CoNiCu intermetallic in No. 156 was studied in DFT-PBEsol, where its longitudinal sound velocity vl (polycrystalline) equals 5.953 km s⁻¹, its transverse sound velocity vt of the polycrystalline aggregate equals 3.146 km s⁻¹ and its Debye characteristic temperature from elastic data equals 475.4 K.

Within PET-MAD-S 1.6 (machine-learned potential), CaMgZnAl intermetallic in No. 216 is found to have a longitudinal sound velocity vl (polycrystalline) of 4.757 km s⁻¹, a transverse sound velocity vt of the polycrystalline aggregate of 2.581 km s⁻¹ and a Debye characteristic temperature from elastic data of 309.9 K.

CrFePt2 intermetallic in No. 119 was studied in DFT-PBEsol, where its longitudinal sound velocity vl (polycrystalline) equals 4.904 km s⁻¹, its transverse sound velocity vt of the polycrystalline aggregate equals 2.705 km s⁻¹ and its Debye characteristic temperature from elastic data equals 376.9 K.

Within PET-OMat-S (machine-learned potential), ZrRuNiAl in F-43m is found to have a longitudinal sound velocity vl (polycrystalline) of 5.388 km s⁻¹, a transverse sound velocity vt of the polycrystalline aggregate of 2.326 km s⁻¹ and a Debye characteristic temperature from elastic data of 316.9 K.

molybdenum germanide (Mo7Ge) in No. 200 was studied in MACE-MPA-0 (machine-learned potential), where its longitudinal sound velocity vl (polycrystalline) equals 6.106 km s⁻¹, its transverse sound velocity vt of the polycrystalline aggregate equals 2.769 km s⁻¹ and its Debye characteristic temperature from elastic data equals 372.9 K.

Within DFT-PBEsol, Nb6V4CrFe intermetallic in No. 12 is found to have a longitudinal sound velocity vl (polycrystalline) of 5.428 km s⁻¹, a transverse sound velocity vt of the polycrystalline aggregate of 1.920 km s⁻¹ and a Debye characteristic temperature from elastic data of 264.5 K.

Within MACE-MPA-0 (machine-learned potential), cesium potassium cobalt hydride (Cs2KCoH6) in No. 225 is found to have a longitudinal sound velocity vl (polycrystalline) of 3.173 km s⁻¹, a transverse sound velocity vt of the polycrystalline aggregate of 1.709 km s⁻¹ and a Debye characteristic temperature from elastic data of 223.8 K.

PdNi2Al intermetallic in No. 123 was studied in DFT-PBEsol, where its longitudinal sound velocity vl (polycrystalline) equals 6.003 km s⁻¹, its transverse sound velocity vt of the polycrystalline aggregate equals 3.143 km s⁻¹ and its Debye characteristic temperature from elastic data equals 456.2 K.

Ca6Mg2Cu3Ag intermetallic in No. 107 was studied in DFT-PBEsol, where its longitudinal sound velocity vl (polycrystalline) equals 4.179 km s⁻¹, its transverse sound velocity vt of the polycrystalline aggregate equals 2.287 km s⁻¹ and its Debye characteristic temperature from elastic data equals 260.6 K.

Within hybrid DFT (HSE06), MnFeCoSn intermetallic in No. 47 (remark: doubtful: it relaxed to a cell whose proportions differ from the given one's by over 8%) is found to have a longitudinal sound velocity vl (polycrystalline) of 4.875 km s⁻¹, a transverse sound velocity vt of the polycrystalline aggregate of 2.919 km s⁻¹ and a Debye characteristic temperature from elastic data of 385.7 K.

Al2B2GaP5 in No. 8 was studied in SevenNet-0 (machine-learned potential), where its longitudinal sound velocity vl (polycrystalline) equals 6.947 km s⁻¹, its transverse sound velocity vt of the polycrystalline aggregate equals 3.539 km s⁻¹ and its Debye characteristic temperature from elastic data equals 461.5 K.

Within DFT-PBEsol, Pd3PtAg4 intermetallic in No. 21 is found to have a longitudinal sound velocity vl (polycrystalline) of 4.345 km s⁻¹, a transverse sound velocity vt of the polycrystalline aggregate of 2.069 km s⁻¹ and a Debye characteristic temperature from elastic data of 277.6 K.

Within hybrid DFT (HSE06), LaYMn2Ru2P4 in C222 is found to have a longitudinal sound velocity vl (polycrystalline) of 6.203 km s⁻¹, a transverse sound velocity vt of the polycrystalline aggregate of 3.788 km s⁻¹ and a Debye characteristic temperature from elastic data of 499.5 K.

Within MACE-MPA-0 (machine-learned potential), vanadium germanide (V7Ge) in No. 200 is found to have a longitudinal sound velocity vl (polycrystalline) of 5.766 km s⁻¹, a transverse sound velocity vt of the polycrystalline aggregate of 3.078 km s⁻¹ and a Debye characteristic temperature from elastic data of 431.6 K.

Within DFT-PBEsol, La8S9Se3 in No. 6 is found to have a longitudinal sound velocity vl (polycrystalline) of 4.739 km s⁻¹, a transverse sound velocity vt of the polycrystalline aggregate of 2.572 km s⁻¹ and a Debye characteristic temperature from elastic data of 292.8 K.

Rb2YScSe2S2 in P2/m was studied in vdW-DF2, where its longitudinal sound velocity vl (polycrystalline) equals 4.438 km s⁻¹, its transverse sound velocity vt of the polycrystalline aggregate equals 2.596 km s⁻¹ and its Debye characteristic temperature from elastic data equals 278.2 K.